Simulation summary

low-density a-InGaZnO4 model with ρ = 4.75 g·cm⁻³, O atom (bonded to 1 In and 3 Zn; 3.53 Å from the defect) at an O vacancy holding one H (charge +1; as H on metal; the missing O was bonded to 2 In, 1 Ga and 1 Zn; nearest metals Zn at 2.1 Å, Ga at 2.2 Å, In at 2.6 Å, In at 2.7 Å and Ga at 3.3 Å)
functional: HSE06 on r²SCAN geometries
remark: such values missed their lab check; a learned potential made the glass
C_Q(¹⁷O): -1.69 MHz